Simulation summary

- PSeCl (P2_1/m): r²SCAN+D3(BJ) (remark: doubtful: it relaxed to a cell whose proportions differ from the given one's by over 8%) calculated minimum direct band gap 0.753 eV
- Ba2HfNbO6 (Fm-3m), +3% biaxial strain parallel to (111): BLYP calculated energy band gap 0.00 eV
- POF (P2_1), +3.6% strain along [001], no Poisson relaxation: GLLB-SC calculated minimum direct band gap 6.844 eV
- NiPdIn2 (Pmmm), Pmmm-ordered: optB86b-vdW (remark: doubtful: it includes the strain energy of another functional's geometry) heat of formation -0.29 eV per atom